MnGdTeO6 (C2/c, No. 15)
functional: r2SCAN+U
CBM effective mass: 3.30 m₀